Simulation summary

At the GGA-PBE level, Cd<sub>5</sub>ZnP<sub>2</sub>BiAs in Amm2, No. 38 (biaxially strained by +3% in the (001) plane) shows a DOS within ~0.2 eV of E<sub>F</sub> of 0.117 states/eV per atom.